| compound | system | method | remark | energy of molecular adsorption, with negative values meaning bound [eV] |
|---|---|---|---|---|
| θ-TaN(0001) terminated by a full layer of NH at the next N sites | MoO2Cl2 adsorbed, A = 0.89 nm² per cell | r2SCAN+rVV10 | not checked against measurements; crowded by its periodic images; the adsorbed molecule is an ion | -0.98 |
| TiN(100) (clean surface) | TiI4 adsorbed on a full inhibitor layer of aniline (bound by aniline → C6H6N* + ½ H2; 4.5 per nm²), A = 1.78 nm² per cell | rev-vdW-DF2//r2SCAN+rVV10 | not checked against measurements | -0.45 |
| amorphous MoO₃ with 4.1 OH/nm² (model of the native oxide on Mo) | H2O adsorbed on a full inhibitor layer of ethanol (bound by EtOH + OH* → C2H5O* + H2O; 3.4 per nm²), A = 1.46 nm² per cell | HSE06-D3(BJ)//r2SCAN+rVV10 | r2SCAN+rVV10 missed its lab check on layers' densities and losses; one patch of a glass that a learned potential made | -0.07 |
| amorphous HfO₂ with 6.7×10¹⁴ OH/cm² | HfCl4 adsorbed on a full inhibitor layer of FC6H4NH2 (bound by FC6H4NH2 + OH* → C6H5NF* + H2O; 3.3 per nm²), A = 1.19 nm² per cell | HSE06-D3(BJ)//r2SCAN+rVV10 | not checked against measurements; it binds more strongly between the inhibitors; one patch of a glass that a learned potential made | -0.72 |